First-principles data

Formula; System; Theory; Remark; Result
Ru(0001) whose terrace holds 1.0 Cl atoms per nm²; etch step *Ru + *Cl → RuCl(g) (the Ru is an adatom, and takes Cl from the terrace), 1.01 nm² cell; r2SCAN+rVV10; not checked against measurements; reaction energy, final state the adsorbed product in its most stable form found 0.06 eV
ring opening of adsorbed cyclo[CH(O)CHCHCHCH] to CHCHCHCHCHO* on Mo(110); -; optB88-vdW//rev-vdW-DF2; not checked against measurements; reaction energy with each species adsorbed separately -0.40 eV